Calculated properties

1. monoclinic rubidium dichromate [P2$_1$/c]: DFT-r2SCAN avg. Bader vol. (Rb) 26.0 Å^3, avg. Bader vol. (Cr) 7.4 Å^3, avg. Bader vol. (O) 18.6 Å^3
2. Pd5GeSb [P4/mmm]: DFT-r2SCAN avg. Bader vol. (Pd) 16.7 Å^3, avg. Bader vol. (Ge) 12.7 Å^3, avg. Bader vol. (Sb) 17.6 Å^3
3. ScZr3Fe8 [R3m]: DFT-r2SCAN avg. Bader vol. (Sc) 10.9 Å^3, avg. Bader vol. (Zr) 14.7 Å^3, avg. Bader vol. (Fe) 15.3 Å^3
4. rhombohedral N$_5$Sc$_8$ [R$\bar{3}$m]: DFT-r2SCAN avg. Bader vol. (Sc) 12.1 Å^3, avg. Bader vol. (N) 14.8 Å^3
5. tetragonal Ir$_5$Rh$_4$ [I4/mmm]: DFT-r2SCAN avg. Bader vol. (Rh) 13.1 Å^3, avg. Bader vol. (Ir) 14.7 Å^3
6. monoclinic Ba$_3$In$_2$Rh [C2/c]: DFT-r2SCAN avg. Bader vol. (Ba) 34.8 Å^3, avg. Bader vol. (Rh) 35.2 Å^3, avg. Bader vol. (In) 44.9 Å^3
7. ZnCrF5 [P21/c]: r2SCAN+U avg. Bader vol. (Zn) 9.2 Å^3, avg. Bader vol. (Cr) 7.5 Å^3, avg. Bader vol. (F) 13.6 Å^3
8. rhombohedral CaPd$_9$Sc$_2$ [R$\bar{3}$m]: DFT-r2SCAN avg. Bader vol. (Ca) 13.6 Å^3, avg. Bader vol. (Sc) 11.9 Å^3, avg. Bader vol. (Pd) 19.2 Å^3
9. trigonal Fe$_7$Mn$_2$ [P$\bar{3}$m1]: DFT-r2SCAN avg. Bader vol. (Mn) 11.9 Å^3, avg. Bader vol. (Fe) 12.7 Å^3
10. Rh3In2Se2 [R-3m]: DFT-r2SCAN avg. Bader vol. (Rh) 17.5 Å^3, avg. Bader vol. (In) 18.0 Å^3, avg. Bader vol. (Se) 21.4 Å^3
11. Ti3Mn2Ga6 [Pmmn]: DFT-r2SCAN avg. Bader vol. (Ti) 11.2 Å^3, avg. Bader vol. (Mn) 13.4 Å^3, avg. Bader vol. (Ga) 17.9 Å^3
12. orthorhombic Ag$_5$AlGa [Cmcm]: DFT-r2SCAN avg. Bader vol. (Ag) 18.9 Å^3, avg. Bader vol. (Ga) 15.9 Å^3, avg. Bader vol. (Al) 10.7 Å^3
13. orthorhombic In$_3$N$_2$Y$_7$ [Cmmm]: DFT-r2SCAN avg. Bader vol. (Y) 17.5 Å^3, avg. Bader vol. (In) 41.4 Å^3, avg. Bader vol. (N) 15.7 Å^3
14. SmOsSi3 [I4mm]: DFT-r2SCAN avg. Bader vol. (Sm) 17.6 Å^3, avg. Bader vol. (Os) 25.2 Å^3, avg. Bader vol. (Si) 15.0 Å^3
15. CaCd2F6 [P42/mnm]: DFT-r2SCAN avg. Bader vol. (Ca) 11.9 Å^3, avg. Bader vol. (Cd) 14.7 Å^3, avg. Bader vol. (F) 16.3 Å^3
16. tetragonal Eu$_2$H$_4$Li [I4/mmm]: DFT-r2SCAN avg. Bader vol. (Li) 3.2 Å^3, avg. Bader vol. (Eu) 21.9 Å^3, avg. Bader vol. (H) 10.2 Å^3